hybrid DFT (HSE06) gives a B19 WIr(110) slab (t_film = 10.5 Å) a computed band gap of 0.00 eV.

WC predicts that S substituting for I in CsH2I (space group Pmmn) (1 in 8) has a net spin moment of the cell of 1 μB and a largest spin moment on one atom of 0.852 μB.

DFT (r2SCAN) predicts that the Rb_Cs defect in CsKPt2O4 (space group Pm, #6) (1 of 4 replaced) has a density of states within about 0.4 eV of the Fermi level of 0.521 states/eV per atom.

r2SCAN0 predicts that PbTi3O7 (space group P2_1/m, #11) has a computed band gap of 4.25 eV.

SevenNet-0 (machine-learned potential) gives YSc2Al2N5 (space group C2/m) a volume of 11.1 Å³/atom.

MACE-MPA-0 (machine-learned potential) predicts that the Ga_i^{0} defect in In5GaP3As3 (space group Pmm2, #25) (24 atoms per supercell, pure elements as reference) has a defect formation energy of 1.93 eV.

HISS predicts that Pd3PtNi6 (space group Pm, #6) has a computed band gap of 0.00 eV.

DFT (LDA) gives a TeSe(001) slab (space group P2_12_12_1, #19) (t_film = 16.8 Å) a computed smallest direct gap of 0.467 eV. When bulk Se0.5Te0.5 (alloy, P3121) is measured, the optical gap is 0.75 eV (approximate, nominal composition, optical absorption).

MS-PBEl predicts that a LaRhGa(10-10) slab (space group P-62m, #189) (t_film = 6.1 Å) (remark: doubtful: it includes the strain energy of another functional's geometry) has a surface energy of 1.08 J/m2.

HISS predicts that Ir substituting for Co in ZrCoNiSn (space group F-43m) (1 in 8) has a density of states within about 0.4 eV of the Fermi level of 0.592 states/eV per atom.

hybrid DFT (HSE06) gives the As_N defect in Hf6InN (space group R-3, #148) (1 of 4 replaced) a substitution energy of 3.53 eV.

DFT (r2SCAN) predicts that the Vac_Si^{0} defect in Y2Cr2CSi2 (space group C2/m, #12) (supercell size: 28 atoms) has a mean outward shift of the defect site's first shell of neighbours of 0.019 Å and a largest shift of a host atom of 0.109 Å.

PET-OMat-S (machine-learned potential) gives a La2Ni2Ga(100) slab (space group Cmmm, #65) (t_film = 7.9 Å) a surface energy of 0.95 J/m2.

PET-OMat-S (machine-learned potential) gives CuRu4Ni3 (space group P2/m, #10) a volume of 12.6 Å³/atom.

DFT (r2SCAN) gives a SrCuGaN(100) slab (space group P4/nmm, #129) (t_film = 11.2 Å) a density of states within about 0.2 eV of the Fermi level of 0.240 states/eV per atom.

hybrid DFT (HSE06) predicts that a NbRu2NiAl2(010) slab (space group Amm2, #38) (t_film = 8.4 Å) has a work function of 4.66 eV.

hybrid DFT (HSE06) gives a Pb3SeTe2(010) slab (space group Pmmn, #59) (t_film = 12.7 Å) a mean distance to the nearest neighbour of 2.984 Å, a distance between the film's outermost nuclei of 9.936 Å and a shortest distance between two atoms of 2.837 Å.

DFT (r2SCAN) predicts that Hf3Zr3C4N2 (space group P-3m1, #164) has a lattice constant a of 3.281 Å and a lattice constant c of 16.08 Å.

PET-MAD-S 1.6 (machine-learned potential) gives Cd4ZnSeTe4 (space group Cm, #8) a volume of 32.4 Å³/atom.

hybrid DFT (HSE06) gives Sc3Ru2Ir (space group P-3m1, #164) a computed band gap of 0.00 eV.

DFT (r2SCAN) predicts that La3Fe2Sb3O14 (space group R-3m) has a density of 6.409 g/cm³, a mean distance to the nearest neighbour of 2.039 Å, a lattice constant a of 7.538 Å, a lattice constant c of 17.65 Å and a mean distance from Fe to its 2 nearest neighbours of 2.046 Å.

DFT (r2SCAN) gives Al substituting for Ge in Hf3Ru4Ge (space group Pmmm) (1 in 4) a substitution energy of -1.21 eV.

hybrid DFT (HSE06) gives a Ti2NbSb(110) slab (space group P4/mmm, #123) (t_film = 9.7 Å) a computed band gap of 0.00 eV.

HISS gives Zn substituting for Ga (4-fold site) in Sr2Au4AgGa3 (space group C222) (1 in 9) a density of states within about 0.4 eV of the Fermi level of 0.343 states/eV per atom.